Computed values

r²SCAN+rVV10//rev-vdW-DF2 gives SiICH₃* → SiCH₃* + I* on the Si-terminated Mo₅Si₃(110) surface (remark: the same calculation in rev-vdW-DF2 missed its lab check) an activation barrier from the adsorbed reactant of 0.27 eV.

optB88-vdW//rev-vdW-DF2 gives the reaction Rh(CH2CHCH2)(CO)2* → Rh(CH2CHCH)(CO)2* + H* on Si-terminated MnP-type RhSi(011) (axes b < a < c) precovered with 3.8 CH2CHCH2 per nm² (cell cross-section 1.58 nm^2) (remark: the same calculation in rev-vdW-DF2 missed its lab check on clean surfaces' barriers; the layer has a lower arrangement that the search missed; the barrier may be far too high, as the path may not begin at the reactant's lowest pose; the barrier may be too low, as DFT didn't follow the whole path) an activation barrier from the adsorbed reactant of 1.33 eV and an energy of the transition state less that on the clean surface, both relative to the gas of 1.04 eV.

r²SCAN+rVV10//rev-vdW-DF2 predicts that the reaction Ru(Me-amd)2(CO)2* → Ru(CH3NC(CH3)NCH2)(Me-amd)(CO)2* + H* on Ru(10-15) precovered with 5.9 CH3 per nm² (1.69 nm² cell, Me-amd: N,N'-dimethylacetamidinate) (remark: the same calculation in rev-vdW-DF2 missed its lab check on clean surfaces' barriers; the layer rearranges into a higher form than its reference, and a lower one may exist; the search may have missed a lower arrangement of the layer) has an activation barrier from the adsorbed reactant of 1.19 eV, an energy of the transition state relative to the gas-phase reactant of -1.46 eV and an energy of the transition state less that on the clean surface, both relative to the gas of 4.16 eV.

optB88-vdW//rev-vdW-DF2 predicts that dissociation of adsorbed CCHCHCHC into adsorbed CHCHC and CHC on the (101) surface of θ-CuAl$_{2}$, Al/Cu-terminated (remark: the same calculation in rev-vdW-DF2 missed its lab check; the barrier may be too low, as DFT didn't follow the whole path) has an activation barrier from the adsorbed reactant of 1.25 eV.

RPBE//rev-vdW-DF2 predicts that AlH$_{2}$F* dissociation to AlH$_{2}$* + F* on the (110) face of Al-terminated D0₂₃ (ZrAl3-type) ZrAl$_{3}$ has an activation barrier from the adsorbed reactant of 0.47 eV and an energy of the transition state relative to the gas-phase reactant of -1.14 eV.

r²SCAN+rVV10//rev-vdW-DF2 predicts that the reaction TiCpCl* → Ti(Cp)* + Cl* on Si/Ti-terminated C54-TiSi2(131) (axes a < b < c) (remark: the same calculation in rev-vdW-DF2 missed its lab check) has an activation barrier from the adsorbed reactant of 1.14 eV.

rev-vdW-DF2 predicts that CH$_{3}$CH(CH$_{3}$)OH* → CH$_{3}$CH(CH$_{2}$)OH* + H* on Mo(110) already carrying 1.8 × 10¹⁴ CH$_{2}$CHCHCH$_{2}$/cm² (cell cross-section 1.12 nm^2) (remark: this method missed its lab check on clean surfaces' barriers; the layer has a lower arrangement that the search missed) has an activation barrier from the adsorbed reactant of 0.60 eV and an energy of the transition state less that on the clean surface, both relative to the gas of 0.14 eV.

r²SCAN+rVV10//rev-vdW-DF2 predicts that the reaction Rh(EtCp)(chd)* → Rh(EtCp)* + chd* on Rh(211) (chd: 1,3-cyclohexadiene) (remark: the same calculation in rev-vdW-DF2 missed its lab check; an adsorbate's ring lies on the surface, and has nearly left its metal; DFT didn't follow the whole path; the slab's lower magnetic state isn't used) has an activation barrier from the adsorbed reactant of 0.15 eV.

optB88-vdW//rev-vdW-DF2 predicts that the reaction CH2NH2* → CH2* + NH2* on Al-terminated NiAl(100) (remark: the same calculation in rev-vdW-DF2 missed its lab check) has an activation barrier from the adsorbed reactant of 1.20 eV.

RPBE//rev-vdW-DF2 gives the reaction SiH3Cl* → SiH2Cl* + H* on Si-terminated IrSi(011) (axes b < a < c) precovered with 2.5 CH2CHCH2 per nm² (cell cross-section 1.57 nm^2) (remark: the layer rearranges into a higher form than its reference, and a lower one may exist; DFT didn't follow the whole path; the reactant is unbound in this method, so this means little) an activation barrier from the adsorbed reactant of 0.99 eV.

rev-vdW-DF2 gives the Ir(hfac)(CO)$_{2}$* → Ir(hfac)(CO)* + CO* step on an iridium(211) surface precovered with 7.7 oxygen atoms per nm² (1.82 nm² cell, hfac: hexafluoroacetylacetonate) (remark: this method missed its lab check on clean surfaces' barriers; the barrier may be far too high, as the path may not begin at the reactant's lowest pose) an activation barrier from the adsorbed reactant of 0.73 eV and an energy of the transition state relative to the gas-phase reactant of -0.67 eV.

rev-vdW-DF2 gives the reaction TaCp2(NH)* → TaCp(NH)* + (Cp)* on N-terminated ε-TaN(10-11) (remark: this method missed its lab check; the barrier may be far too high, as the path may not begin at the reactant's lowest pose; an earlier saddle may be higher) an activation barrier from the adsorbed reactant of 0.80 eV.

r²SCAN+rVV10//rev-vdW-DF2 gives the reaction AlH(CH3)2* → AlH(CH3)* + CH3* on Al-terminated RuAl(100) precovered with 1.9 chd per nm² (1.61 nm² cell, chd: 1,3-cyclohexadiene) (remark: the same calculation in rev-vdW-DF2 missed its lab check on clean surfaces' barriers) an activation barrier from the adsorbed reactant of 1.19 eV, a reverse activation barrier from the separately adsorbed products of 0.52 eV and an energy of the transition state relative to the gas-phase reactant of -1.14 eV.

RPBE//rev-vdW-DF2 predicts that the reaction Ni(cyclo[CCHCHCHCH])* → Ni* + cyclo[CCHCHCHCH]* on Ni/Si-terminated NiSi(010) (axes b < a < c) (remark: the saddle has no imaginary mode on a rigid slab) has an activation barrier from the adsorbed reactant of 0.58 eV.

optB88-vdW//rev-vdW-DF2 predicts that the reaction HfCp2* → Hf(cyclo[CCHCHCHCH])(Cp)* + H* on Hf/N-terminated HfN(100) (remark: the same calculation in rev-vdW-DF2 missed its lab check) has an activation barrier from the adsorbed reactant of 0.85 eV.

rev-vdW-DF2 gives the reaction SiHCl$_{3}$* → SiHCl$_{2}$* + Cl* on Co/Si-terminated CoSi(100) precovered with 8.5 Cl per nm² (cell cross-section 1.17 nm^2) (remark: this method missed its lab check on clean surfaces' barriers; the surface itself rearranges; the saddle has no imaginary mode on a rigid slab; the layer rearranges into a higher form than its reference, and a lower one may exist) an activation barrier from the adsorbed reactant of 2.62 eV.

optB88-vdW//rev-vdW-DF2 predicts that the reaction Co(iPr-dad)2* → Co(CH3CH(CH3)NCHCNCH(CH3)CH3)(iPr-dad)* + H* on Si-terminated CoSi2(111) precovered with 0.7 iPr-dad per nm² (1.49 nm² cell, iPr-dad: 1,4-diisopropyl-1,4-diazabutadiene) (remark: the same calculation in rev-vdW-DF2 missed its lab check on clean surfaces' barriers) has an activation barrier from the adsorbed reactant of 1.11 eV and an energy of the transition state less that on the clean surface, both relative to the gas of 0.25 eV.

rev-vdW-DF2 predicts that scission of surface-bound WO$_{2}$(C$_{2}$H$_{5}$)Cl into surface-bound WO$_{2}$Cl and C$_{2}$H$_{5}$ on W(110) (remark: this method missed its lab check) has an activation barrier from the adsorbed reactant of 0.61 eV.

RPBE//rev-vdW-DF2 gives the reaction Ni(CH2CHCH2)(Cp)* → Ni(CH2CCH2)(Cp)* + H* on Si-terminated NiSi2(111) precovered with 7.8 Cl per nm² (cell cross-section 1.15 nm^2) (remark: the surface itself rearranges; the layer rearranges into a higher form than its reference, and a lower one may exist) an activation barrier from the adsorbed reactant of 4.29 eV and an energy of the transition state relative to the gas-phase reactant of 4.27 eV.

rev-vdW-DF2 gives the reaction CO2* → CO* + O* on Al-terminated Ni2Al3(10-11) (remark: this method missed its lab check) an activation barrier from the adsorbed reactant of 0.67 eV and an energy of the transition state relative to the gas-phase reactant of -1.21 eV.

rev-vdW-DF2 predicts that the reaction cyclo[C(CH3)(Si)CHCHCHCH]* → (MeCp)* + Si* on Sc/Si-terminated ScSi(010) (axes c < a < b) (remark: this method missed its lab check) has an activation barrier from the adsorbed reactant of 0.17 eV.

optB88-vdW//rev-vdW-DF2 gives W(CH$_{3}$)$_{6}$* → W(CH$_{2}$)(CH$_{3}$)$_{5}$* + H* on Cl-precovered, Si-terminated tetragonal WSi$_{2}$(112) (6.4 Cl/nm²) (cell cross-section 1.24 nm^2) (remark: the same calculation in rev-vdW-DF2 missed its lab check on clean surfaces' barriers; the surface itself rearranges; an adsorbed state may be short-lived; only a state on top of the layer, and a chemisorbed one may have been missed; the layer has a lower arrangement that the search missed; the layer rearranges into a higher form than its reference, and a lower one may exist; may include a further rebuilding of the surface; only an estimate, as no saddle converged) an activation barrier from the adsorbed reactant of 1.11 eV.

optB88-vdW//rev-vdW-DF2 gives the reaction Al(CH$_{3}$)$_{3}$* → Al(CH$_{3}$)$_{2}$* + CH$_{3}$* on Al-terminated Al$_{3}$Ta(110) whose surface already holds 8.6 CH$_{3}$O per nm² (cell cross-section 1.4 nm^2) (remark: the same calculation in rev-vdW-DF2 missed its lab check on clean surfaces' barriers; an adsorbed state may be short-lived; the layer has a lower arrangement that the search missed; the saddle has no imaginary mode on a rigid slab; the surface itself rearranges; the layer rearranges into a higher form than its reference, and a lower one may exist; getting through the layer probably has a higher barrier) an activation barrier from the adsorbed reactant of 1.93 eV.

RPBE//rev-vdW-DF2 gives AlH$_{2}$(ads) → AlH(ads) + H(ads) on Al/Cu-terminated η2-CuAl(001) in the b < c < a axis setting an activation barrier from the adsorbed reactant of 0.52 eV.